First-principles data

HSE06 run on Zr2MoSi6 [C222, orthorhombic] finished: calculated band gap = 0.00 eV
PBEsol run on (010)-oriented La2WMoC3 surface [Cm, monoclinic], 5.1 Å thick film finished: calculated band gap = 0.00 eV
HISS run on Rb2PdH4 [P42/mnm] finished: calculated band gap = 4.85 eV
PBEsol run on Zr2Nb [P4/nmm, tetragonal] finished: calculated band gap = 0.00 eV
r2SCAN+rVV10 run on IrCo [Pnma, orthorhombic] finished: calculated band gap = 0.00 eV
PBEsol run on FeP4 [C2221], (110) surface, 8.9 Å film finished: calculated band gap = 0.54 eV; vs measured: bulk FeP4 (monoclinic, P21/c): band gap = 0.32 eV (300 K, thermal gap, twice the resistivity activation energy, resistivity vs temperature)
r2SCAN+D3(BJ)-ATM+SOC run on (100)-oriented Sc5GeTe4 surface [I4/m, tetragonal], 13.7 Å thick film finished: calculated band gap = 0.00 eV
HSE12 run on (001)-oriented Sc2Ta3C4 surface [C2/m, monoclinic], 20.6 Å thick film finished: calculated band gap = 0.00 eV
HSE06 run on (10-10)-oriented Mo2PtC surface [P-3m1, trigonal], 7.5 Å thick film finished: calculated band gap = 0.00 eV
HSEsol run on (11-20)-oriented BaIr surface [R-3m, rhombohedral], 8.7 Å thick film finished: calculated band gap = 0.00 eV
r2SCAN run on InGaAl2P4 [I-42m] finished: calculated band gap = 1.95 eV
LDA run on (001)-oriented CoAsTe surface [P213, cubic], 14.8 Å thick film (remark: doubtful: the gap is so narrow that the bands may be crossed or inverted) finished: calculated band gap = 0.10 eV
mBEEF run on Al2Rh2Ni3Ag [P-4m2, tetragonal] finished: calculated band gap = 0.00 eV
HISS run on (100)-oriented Sr2Sc2Bi2S surface [I4/mmm, tetragonal], 12.2 Å thick film finished: calculated band gap = 0.00 eV
PBEsol+DMFT run on YFe4As2 [P42/mnm], (100) surface, 3.6 Å film finished: calculated band gap = 0.00 eV
HSE06 run on GeSc2Te4 [I-4m2] finished: calculated band gap = 0.81 eV